DFT results

rhombohedral Co2 Ni1 O6 Te1 in #146 was studied in r²SCAN+U, where its net magnetic moment μ equals 0.00 μ_B/atom.
Sm3AgSnS7 in P63 was studied in DFT-HSE06 (remark: 4f levels left out), where its theoretical energy band gap equals 2.79 eV.
Within r²SCAN, with faces that a learned potential relaxed and DFT didn't, orthorhombic B1 Co1 Mo1 in #62 is found to have a formation energy of a 5 nm nanoparticle from MLIP-relaxed slabs (no DFT relaxation) of -0.091 eV atom⁻¹.
Within DFT-r2SCAN, rhombohedral Ac2 Cu1 Rb1 Se3 Te1 in #160 is found to have a mass density of 6.01 g/cm3, an E_hull (compound itself excluded from the hull) of 78 meV atom⁻¹ and a cohesive energy of the solid of 4.39 eV atom⁻¹.
rhombohedral In1 K1 Ni3 S2 in #166 was studied in DFT-r2SCAN, where its net magnetic moment μ equals 0.00 μ_B/atom.
cubic Au1 Cd2 Pd1 in #225 (wavelength: 633, thickness: 10) was studied in PBEsol, from the optical spectrum, where its intraband plasma energy ħω_p equals 8.35 eV.
Within r²SCAN, of the electrons alone, at long wavelengths, KAlF4 in P4/mbm is found to have a double refraction of 0.011 and an index of refraction of 1.397.
Experimentally, Hg3 Li1 (DO_19, P63/mmc) has a superconducting temperature of 1.7 K. Within anisotropic Eliashberg theory in PBEsol, cubic Hg3 Li1 in #221 is found to have a superconducting transition temperature from anisotropic Eliashberg theory of 2.7 K.